Sn2TeSe6, neutral antisite tin on the selenium sublattice (next to 1 Sn and 2 Te) in a sheet, 27-atom supercell, referenced to the pure elements; PBEsol; defect formation enthalpy ΔHf 0.94 eV
In9Ga3SbSe11 [#143], two widely spaced dopants; r2SCAN+D3(BJ); E_int of the pair (< 0 for attraction) -0.279 eV
AgCd2GaSe4(100) slab [#121], film thickness 6.0 Å; r²SCAN; ionization potential (IP) 5.95 eV
Mg3ZnO4(100) slab [#44], film thickness 7.0 Å; PBEsol+D3(BJ)+U (remark: doubtful: it includes the strain energy of another functional's geometry); specific surface energy 1.62 J/m²
CaCoPdGe2(100) slab [#119], film thickness 6.1 Å; r²SCAN (remark: doubtful); largest on-site spin moment 1.153 μB
Sc2RhZn(110) slab [#225], film thickness 6.9 Å; WC; mean density of states in a window of roughly ±0.2 eV centred on EF 0.852 states/eV per atom
NaLi2MoF6 [#148], bromine-on-fluorine substitution, on 1 of 24 sublattice sites; PBEsol; total spin moment ms of the cell 12 μB; largest on-site spin moment 1.901 μB
hexagonal perovskite Ba5Ta4O15, cesium-on-barium substitution (site 1 of 3), on 1 of 5 sublattice sites; HSE06 (remark: doubtful: the k-mesh, or the interpolation on it, may be too coarse); theoretical largest eigenvalue gap in the neighborhood of the Fermi level 4.199 eV; vs experiment: undoped Ba5Ta4O15 (hexagonal layered perovskite, P-3m1): optical gap 3.97 eV (powder, 298 K, UV-vis diffuse reflectance)
In2ZrF6 [C2/m], (010) surface, 3.9 Å film; PBEsol; electron affinity χ 2.99 eV
ScRh6As4 [#187], neutral arsenic vacancy (6-fold site), 33-atom supercell, referenced to the pure elements; MS1 (remark: doubtful: it includes the strain energy of another functional's geometry); defect formation enthalpy ΔHf 2.65 eV
RhPd4Ni4, (100) film, about 8 Å thick (on the ordered crystal's own axes); r²SCAN; mean density of states in a window of roughly ±0.2 eV centred on EF 0.772 states/eV per atom; spin polarisation in the vicinity of the Fermi level -63.51 %; largest on-site spin moment 1.075 μB
TaMoSe4 [#8], nanosheet, layer count 2; rev-vdW-DF2 (remark: doubtful); work function φ 5.31 eV
Nb3C2 [#127]; PBEsol; bulk modulus 278 GPa
YIn3Te4 [R-3m]; r2SCAN+SOC; mean density of states in a window of roughly ±0.4 eV centred on EF 0.278 states/eV per atom
W4MoC5 [#187]; PBEsol+DMFT; long-time d-shell moment in the paramagnet (maximum over sites) 0.059 μB; largest equal-time local magnetic moment of any d shell 1.708 μB
FrCuF3 [#140]; PBEsol; frequency of the lowest Γ-point optical mode (negative values denote imaginary frequencies) 49.15 cm^-1
Sc3Ge2 [R-3], neutral Sc vacancy (13-fold site), 30-atom cell, Sc-rich; BEEF-vdW (remark: doubtful: it includes the strain energy of another functional's geometry); defect formation enthalpy ΔHf 2.38 eV
Rh2InSn(100) slab [#139], film thickness 6.5 Å; MACE-MPA-0 (machine-learned potential) (remark: doubtful); specific surface energy 0.71 J/m²
GeS2(100) slab [#43], film thickness 11.9 Å; HSE06 (remark: doubtful: the cells may differ in a second way, such as a distortion that only some of them made, so their differences needn't come from the stated change); theoretical smallest valence-to-conduction band gap at the same k-point 2.863 eV
NaZnSO4F [#15], phosphorus-on-oxygen substitution (site 2 of 2), on 1 of 16 sublattice sites; HSE06; lattice parameter a 7.506 Å; unit-cell parameter b 8.783 Å; c lattice constant 7.054 Å; average distance from the dopant site to its nearest neighbor 2.098 Å; lattice volume change on a per-atom basis 12.80 %
layered antiperovskite Li7O2Br3 [#139], neutral bromine vacancy (12-fold site), 24-atom supercell, referenced to the pure elements; PBEsol; defect formation enthalpy ΔHf 4.02 eV
Mg4IrPdIn2 [P-6m2], (11-20) surface, 11.5 Å film; HSE12; work function φ 4.22 eV
Ni2AuSn2(11-20) slab [#156], film thickness 8.5 Å; r²SCAN; specific surface energy 1.03 J/m²
BaSn2O3(001) slab [#74], film thickness 10.3 Å; HSE06; theoretical VBM–CBM gap 1.73 eV